RPBE on rescaled r²SCAN geometries gives a free-standing 0.71 nm thick (111) film of Al3Sc (Pm-3m) (3 atomic layers, with 3.5 F atoms/nm² adsorbed in an ordered layer on the top face, 300 K, current along [1-21]) (remark: not checked against measurements) a width-normalised ballistic conductance for a chemical potential shift of -0.2 eV of 3.30 G₀/nm, a width-normalised ballistic conductance for a chemical potential shift of -0.1 eV of 2.54 G₀/nm, a width-normalised ballistic conductance for a chemical potential shift of +0.1 eV of 3.43 G₀/nm and a width-normalised ballistic conductance for a chemical potential shift of +0.2 eV of 3.64 G₀/nm.
PBEsol on rescaled r²SCAN geometries predicts that a free-standing 2.83 nm thick (110) film of CuAl2 (I4/mcm) (27 atomic layers, both faces Al-terminated and cut 0.77 Å above the next Cu layer, 300 K, current along [001]) (remark: not checked against measurements) has a width-normalised ballistic conductance for a chemical potential shift of -0.2 eV of 35.1 G₀/nm, a width-normalised ballistic conductance for a chemical potential shift of -0.1 eV of 36.3 G₀/nm, a width-normalised ballistic conductance for a chemical potential shift of +0.1 eV of 36.3 G₀/nm and a width-normalised ballistic conductance for a chemical potential shift of +0.2 eV of 35.4 G₀/nm.
PBEsol + non-self-consistent spin-orbit coupling on rescaled r²SCAN geometries gives an isolated 1.95 nm thick (001) slab of tetragonal molybdenum disilicide (No. 139) (15 atomic layers, both faces Si-terminated and cut 1.29 Å above the next Mo layer, 300 K, current along [110]) (remark: not checked against measurements) a Sharvin conductance per unit width of 5.50 G₀/nm, a Sharvin conductance per unit area of 0.219 ×10¹⁵ S/m², an area-normalized ballistic conductance relative to bulk of 1.81 and a conductivity relative to bulk at the same constant relaxation time of 1.55.
PBEsol + non-self-consistent spin-orbit coupling on rescaled r²SCAN geometries predicts that an isolated 0.44 nm thick (0001) slab of hexagonal tantalum disilicide (No. 180) (2 atomic layers, 300 K, current along [11-20]) (remark: not checked against measurements) has a width-normalised ballistic conductance for a chemical potential shift of -0.2 eV of 3.35 G₀/nm, a width-normalised ballistic conductance for a chemical potential shift of -0.1 eV of 3.45 G₀/nm, a width-normalised ballistic conductance for a chemical potential shift of +0.1 eV of 3.40 G₀/nm and a width-normalised ballistic conductance for a chemical potential shift of +0.2 eV of 3.03 G₀/nm.
RPBE on rescaled r²SCAN geometries gives an isolated 1.82 nm thick (110) slab of cubic nickel monoaluminide (No. 221) (9 atomic layers, 300 K, current along [1-10]) (remark: not checked against measurements) a Sharvin conductance per unit width of 21.3 G₀/nm, a Sharvin conductance per unit area of 0.891 ×10¹⁵ S/m², an area-normalized ballistic conductance relative to bulk of 0.894 and a conductivity relative to bulk at the same constant relaxation time of 0.809.
r2SCAN predicts that an isolated 0.46 nm thick (111) slab of cubic tungsten (No. 229) (5 atomic layers, 300 K, current along [1-21]) (remark: not checked against measurements; very sensitive to the Fermi level) has a Sharvin conductance per unit width of 2.13 G₀/nm, a Sharvin conductance per unit area of 0.361 ×10¹⁵ S/m², an area-normalized ballistic conductance relative to bulk of 0.437 and a conductivity relative to bulk at the same constant relaxation time of 0.182.
r2SCAN predicts that an isolated 1.8 nm thick (110) slab of cubic titanium nitride (No. 225) (12 atomic layers, 300 K, current along [1-10]) (remark: not checked against measurements; magnetic here, unlike the bulk, perhaps spuriously; functionals differ widely on its moments) has a Sharvin conductance per unit width of 17.8 G₀/nm, a Sharvin conductance per unit area of 0.769 ×10¹⁵ S/m², an area-normalized ballistic conductance relative to bulk of 0.612, a conductivity relative to bulk at the same constant relaxation time of 0.384 and a max(G_up, G_down)/G_total in the ballistic limit of 50 %.
RPBE on rescaled r²SCAN geometries predicts that an isolated 0.18 nm thick (111) slab of cubic molybdenum (No. 229) (2 atomic layers, 300 K, current along [10-1]) (remark: not checked against measurements; gapped, so only thermal carriers conduct and the value is very unsure) has a Sharvin conductance per unit width of 0.000 G₀/nm, a Sharvin conductance per unit area of 0.000 ×10¹⁵ S/m², an area-normalized ballistic conductance relative to bulk of 0.000 and a conductivity relative to bulk at the same constant relaxation time of 0.000.
PBEsol on rescaled r²SCAN geometries gives an isolated 0.67 nm thick (111) slab of cubic iridium (No. 225) (3 atomic layers, with 7.8 O atoms/nm² adsorbed in an ordered layer on the top face, 300 K, current along [1-21]) (remark: not checked against measurements; functionals differ widely on its moments) a Sharvin conductance per unit width of 13.5 G₀/nm, a Sharvin conductance per unit area of 1.58 ×10¹⁵ S/m², an area-normalized ballistic conductance relative to bulk of 0.779, a conductivity relative to bulk at the same constant relaxation time of 0.488 and a ballistic conductance normalised by that of the bare film for the same transport direction of 0.759.
RPBE on rescaled r²SCAN geometries gives a free-standing 0.43 nm thick (100) film of Mo3Al (Pm-3n) (3 atomic layers, both faces Al/Mo-terminated, 300 K, current along the less conductive in-plane <100> axis) (remark: not checked against measurements; functionals differ widely on its moments) a Sharvin conductance per unit width of 4.98 G₀/nm, a Sharvin conductance per unit area of 0.884 ×10¹⁵ S/m², an area-normalized ballistic conductance relative to bulk of 1.57 and a conductivity relative to bulk at the same constant relaxation time of 1.30.
PBEsol + non-self-consistent spin-orbit coupling on rescaled r²SCAN geometries predicts that an isolated 1.12 nm thick (10-10) slab of hexagonal molybdenum phosphide (No. 187) (8 atomic layers, unlike faces with the top one P-terminated, with 9.7 N atoms/nm² adsorbed in an ordered layer on the top face, 300 K, current along [0001]) (remark: not checked against measurements) has a width-normalised ballistic conductance for a chemical potential shift of -0.2 eV of 10.5 G₀/nm, a width-normalised ballistic conductance for a chemical potential shift of -0.1 eV of 10.5 G₀/nm, a width-normalised ballistic conductance for a chemical potential shift of +0.1 eV of 9.38 G₀/nm and a width-normalised ballistic conductance for a chemical potential shift of +0.2 eV of 8.95 G₀/nm.
PBEsol on rescaled r²SCAN geometries gives an isolated 1.84 nm thick (010) slab of orthorhombic nickel monosilicide (No. 62) (11 atomic layers, with 3.5 H atoms/nm² adsorbed in an ordered layer on the top face, 300 K, current along [100]) (remark: not checked against measurements) a Sharvin conductance per unit width of 12.0 G₀/nm, a Sharvin conductance per unit area of 0.506 ×10¹⁵ S/m², an area-normalized ballistic conductance relative to bulk of 0.773, a conductivity relative to bulk at the same constant relaxation time of 0.572 and a ballistic conductance normalised by that of the bare film for the same transport direction of 0.823.